Computed values

With r2SCAN meta-GGA, we obtain for WIr<sub>2</sub>Pt (No. 40) an average atomic basin volume of tungsten from Bader analysis of 12.2 Å³, an average atomic basin volume of iridium from Bader analysis of 15.5 Å³ and an average atomic basin volume of platinum from Bader analysis of 15.6 Å³.
Calculations on LaEuIr<sub>2</sub>B<sub>2</sub>N<sub>2</sub> (No. 99) with r2SCAN meta-GGA yield an average atomic basin volume of lanthanum from Bader analysis of 18.8 Å³, an average atomic basin volume of europium from Bader analysis of 17.0 Å³, an average atomic basin volume of iridium from Bader analysis of 17.7 Å³, an average atomic basin volume of boron from Bader analysis of 4.9 Å³ and an average atomic basin volume of nitrogen from Bader analysis of 15.4 Å³.
Calculations on LiMn3(PO4)3 (C2/c) with r2SCAN+U yield an average atomic basin volume of lithium from Bader analysis of 3.7 Å³, an average atomic basin volume of manganese from Bader analysis of 8.9 Å³, an average atomic basin volume of phosphorus from Bader analysis of 2.7 Å³ and an average atomic basin volume of oxygen from Bader analysis of 14.3 Å³.
Calculations on MgRuPdSn (No. 216) with r2SCAN meta-GGA yield an average atomic basin volume of magnesium from Bader analysis of 5.2 Å³, an average atomic basin volume of ruthenium from Bader analysis of 21.2 Å³, an average atomic basin volume of palladium from Bader analysis of 19.9 Å³ and an average atomic basin volume of tin from Bader analysis of 17.4 Å³.
Calculations on KB5O6(OH)4·2H2O (Aea2) with r2SCAN+rVV10 yield an average atomic basin volume of potassium from Bader analysis of 20.0 Å³, an average atomic basin volume of hydrogen from Bader analysis of 1.7 Å³, an average atomic basin volume of boron from Bader analysis of 1.5 Å³ and an average atomic basin volume of oxygen from Bader analysis of 18.0 Å³.
With r2SCAN+rVV10, we obtain for Cs<sub>11</sub>RbO<sub>3</sub> (No. 31) an average atomic basin volume of cesium from Bader analysis of 69.6 Å³, an average atomic basin volume of rubidium from Bader analysis of 173.9 Å³ and an average atomic basin volume of oxygen from Bader analysis of 19.7 Å³.
Calculations on Y<sub>2</sub>Pt<sub>4</sub>GaAl (No. 164) with r2SCAN meta-GGA yield an average atomic basin volume of yttrium from Bader analysis of 14.2 Å³, an average atomic basin volume of platinum from Bader analysis of 24.8 Å³, an average atomic basin volume of gallium from Bader analysis of 14.0 Å³ and an average atomic basin volume of aluminum from Bader analysis of 7.5 Å³.
Calculations on GaSF (Pnnm) with r2SCAN+rVV10 yield an average atomic basin volume of gallium from Bader analysis of 11.1 Å³, an average atomic basin volume of sulfur from Bader analysis of 25.5 Å³ and an average atomic basin volume of fluorine from Bader analysis of 15.1 Å³.
Calculations on Y<sub>2</sub>AgAu<sub>3</sub>Ga<sub>4</sub> (No. 115) with r2SCAN meta-GGA yield an average atomic basin volume of yttrium from Bader analysis of 16.8 Å³, an average atomic basin volume of silver from Bader analysis of 20.1 Å³, an average atomic basin volume of gold from Bader analysis of 25.9 Å³ and an average atomic basin volume of gallium from Bader analysis of 16.0 Å³.
With r2SCAN meta-GGA, we obtain for Pd<sub>2</sub>AsO<sub>4</sub> (No. 2) an average atomic basin volume of palladium from Bader analysis of 14.5 Å³, an average atomic basin volume of arsenic from Bader analysis of 15.4 Å³ and an average atomic basin volume of oxygen from Bader analysis of 11.7 Å³.
Calculations on Ag<sub>2</sub>Nb<sub>4</sub>O<sub>7</sub>(SeO<sub>3</sub>)<sub>4</sub> (No. 2) with r2SCAN meta-GGA yield an average atomic basin volume of silver from Bader analysis of 19.0 Å³, an average atomic basin volume of niobium from Bader analysis of 9.2 Å³, an average atomic basin volume of selenium from Bader analysis of 15.8 Å³ and an average atomic basin volume of oxygen from Bader analysis of 14.5 Å³.
With r2SCAN meta-GGA, we obtain for Ag<sub>4</sub>Au<sub>3</sub>In<sub>2</sub> (No. 2) an average atomic basin volume of silver from Bader analysis of 17.1 Å³, an average atomic basin volume of gold from Bader analysis of 20.7 Å³ and an average atomic basin volume of indium from Bader analysis of 17.0 Å³.
Calculations on Sc<sub>2</sub>CoIr<sub>3</sub>Si<sub>4</sub> (No. 115) with r2SCAN meta-GGA yield an average atomic basin volume of scandium from Bader analysis of 11.0 Å³, an average atomic basin volume of cobalt from Bader analysis of 13.2 Å³, an average atomic basin volume of iridium from Bader analysis of 25.6 Å³ and an average atomic basin volume of silicon from Bader analysis of 10.2 Å³.
Calculations on CrFeAs<sub>2</sub> (No. 58) with r2SCAN meta-GGA yield an average atomic basin volume of chromium from Bader analysis of 10.8 Å³, an average atomic basin volume of iron from Bader analysis of 11.4 Å³ and an average atomic basin volume of arsenic from Bader analysis of 21.1 Å³.
Calculations on CmPd<sub>3</sub> (No. 221) with r2SCAN meta-GGA yield an average QTAIM atomic volume of Cm of 17.2 Å³ and an average atomic basin volume of palladium from Bader analysis of 17.9 Å³.
With r2SCAN meta-GGA, we obtain for CaFeNiGe<sub>2</sub> (No. 119) an average atomic basin volume of calcium from Bader analysis of 13.3 Å³, an average atomic basin volume of iron from Bader analysis of 13.9 Å³, an average atomic basin volume of nickel from Bader analysis of 15.0 Å³ and an average atomic basin volume of germanium from Bader analysis of 21.0 Å³.
Calculations on CsScSn<sub>2</sub>F<sub>8</sub> (No. 2) with r2SCAN meta-GGA yield an average atomic basin volume of cesium from Bader analysis of 36.1 Å³, an average atomic basin volume of scandium from Bader analysis of 8.2 Å³, an average atomic basin volume of tin from Bader analysis of 24.8 Å³ and an average atomic basin volume of fluorine from Bader analysis of 16.5 Å³.
With r2SCAN meta-GGA, we obtain for Zr<sub>5</sub>Sn<sub>3</sub>P (No. 193) an average atomic basin volume of zirconium from Bader analysis of 16.4 Å³, an average atomic basin volume of tin from Bader analysis of 29.4 Å³ and an average atomic basin volume of phosphorus from Bader analysis of 20.7 Å³.
Calculations on FeRuP (No. 129) with r2SCAN meta-GGA yield an average atomic basin volume of iron from Bader analysis of 9.5 Å³, an average atomic basin volume of ruthenium from Bader analysis of 14.2 Å³ and an average atomic basin volume of phosphorus from Bader analysis of 13.1 Å³.
With r2SCAN meta-GGA, we obtain for La<sub>2</sub>Pd<sub>3</sub>Ag (No. 62) an average atomic basin volume of lanthanum from Bader analysis of 21.5 Å³, an average atomic basin volume of palladium from Bader analysis of 22.8 Å³ and an average atomic basin volume of silver from Bader analysis of 20.6 Å³.
Calculations on NpO3 (I4/mcm) with r2SCAN+U yield an average atomic basin volume of neptunium from Bader analysis of 14.8 Å³ and an average atomic basin volume of oxygen from Bader analysis of 17.2 Å³.
With r2SCAN+U, we obtain for Ni<sub>5</sub>Ti(PO<sub>4</sub>)<sub>6</sub> (No. 146) an average atomic basin volume of nickel from Bader analysis of 8.8 Å³, an average atomic basin volume of titanium from Bader analysis of 6.8 Å³, an average atomic basin volume of phosphorus from Bader analysis of 2.8 Å³ and an average atomic basin volume of oxygen from Bader analysis of 14.7 Å³.
With r2SCAN meta-GGA, we obtain for Fe<sub>2</sub>IrCu (No. 65) an average atomic basin volume of iron from Bader analysis of 10.5 Å³, an average atomic basin volume of iridium from Bader analysis of 18.1 Å³ and an average atomic basin volume of copper from Bader analysis of 11.9 Å³.
Calculations on Y2(CN2)3 (R-3c) with r2SCAN meta-GGA yield an average atomic basin volume of yttrium from Bader analysis of 13.5 Å³, an average atomic basin volume of carbon from Bader analysis of 7.0 Å³ and an average atomic basin volume of nitrogen from Bader analysis of 20.0 Å³.